First-principles data

[PBEsol] Cl at the symmetric [11̄00] tilt grain boundary with (112̄1) boundary plane in hcp Ru, areal solute density 1/0.84 nm⁻² (remark: the same calculation in r2SCAN missed its lab check): segregation energy at the most stable site, relative to a substitutional site in bulk Ru (negative = favorable segregation) = -1.13 eV